optB86b-vdW run on two-layer WSSe stack with atomic planes S, W, Se, Se, W, S from bottom to top, in the intermediate stacking halfway between AbA BcB and AbA CaC, under 8 GPa of vertical compressive stress, atomic planes lettered upward, capitals mark anions (remark: not checked against measurements; sensitive to the choice of valence shells) finished: stacking energy (enthalpy) relative to AbA BcB = 59.82 meV per unit cell, spacing of the atomic planes bounding the van der Waals gap = 2.820 Å